Calculated properties

Compound  Case  Functional  Bond length from Hf to the ligand's sulfuryl O [Å]  Shortest bond length from Hf to water [Å]  Longest bond length from Hf to water [Å]
aqueous [Hf(SO4)(H2O)7]²⁺  square antiprismatic, singlet, ligand bound by 1 sulfuryl O; ligand, in any protonation state: sulfate  B3LYP-D4/C-PCM with no outer waters  2.072  2.214  2.277